{"formula": "MoS₂ monolayer", "case": "one impact of a neutral 25 eV Ar atom, incident along the normal, on a line that passes 1.44 Å from S at the top and 1.89 Å from S at the top, slab at 0 K, at the moment of the greatest force on the projectile", "xc": "r2SCAN+rVV10 on r2SCAN geometries", "remark": "not checked against measurements; one trajectory, not a mean", "potential energy (relative to the slab at rest and the projectile far away) [eV]": 10.07}
{"formula": "H_i in a-In-Ga-Zn-O (In:Ga:Zn = 1:3:2)", "case": "mean over sites", "xc": "HSE06 (relaxed in HSE06) + transition-state theory with r2SCAN prefactors", "remark": "a learned potential made the glass; not checked against measurements; in r2SCAN it would probably ionise first at some sites", "log10 of the lowest-barrier hop's rate per second (charge -1, H moves among the metals, at 100 °C)": 2.2, "log10 of the lowest-barrier hop's rate per second (charge -1, H moves among the metals, at 250 °C)": 5.2, "log10 of the lowest-barrier hop's rate per second (charge -1, H moves among the metals, at 400 °C)": 6.7}
{"formula": "near-interface O dangling bond back-bonded to two Hf for amorphous HfO₂ on monolayer WS₂", "case": "1.1 Å into the amorphous HfO2 from interface 2, total charge 0, reaction: O-H + H′2 → O-H′ + HH′", "xc": "r2SCAN+rVV10", "remark": "one path at one site in one model; not checked against measurements", "forward barrier [eV]": 2.77, "reverse barrier [eV]": 2.77, "reaction energy (final less initial state) [eV]": 0.00}
{"formula": "diamond cubic Si", "sg": "Fd-3m", "case": "Rh on Si's site, charge 0, spin 1/2, about C3v symmetry, nucleus: Si with 1 Rh at 2.34 Å and 3 Si at 2.34 Å, with the most spin", "xc": "HSE06 hybrid DFT", "remark": "sensitive to the k-mesh", "net spin on the atom (in its Voronoi cell) [electrons]": 0.238, "net s spin on the atom (in its PAW sphere) [electrons]": 0.012, "net p spin on the atom (in its PAW sphere) [electrons]": 0.088, "net d spin on the atom (in its PAW sphere) [electrons]": -0.001}